We ran LAK on r2SCAN geometries on an O atom (bonded to 1 In and 2 Ga at 1.83 to 2.23 Å) in InGaZnO4 (amorphous, low density, 5.53 g/cm³) (sample 8, generated by quenching, no defect introduced) (remark: such values missed their lab check; a learned potential made the glass) and found that its ¹⁷O QCC (C_Q) is 5.20 MHz.